DFT results

Compound; System; Method; Remark; Initial-state part of the Ge 2p shift (relative to the mean line inside the Si0.5Ge0.5 without the defect) [eV]; Final-state (screening) part of the Ge 2p shift (relative to the mean line inside the Si0.5Ge0.5 without the defect) [eV]
SiO₂/Si₀.₅Ge₀.₅(001) strained to Si; "Ge atom (bonded to 1 B at 2.07 Å, 2 Si at 2.43 to 2.44 Å and 1 Ge at 2.44 Å; bonded to the added B; 2.0 Å into the Si0.5Ge0.5 from the interface) at a Si dangling bond (backed by two Si and one Ge, a centre of the Pb family) with B in place of the Si (charge -1; spin moment 1 μB; 1.1 Å into the Si0.5Ge0.5 from the interface) in a stack"; PBEsol ΔSCF on HSE06 geometries; "atoms' shifts narrowly missed their lab check; one small model of the interface; the alloy is an ordered stand-in"; -0.54; 0.07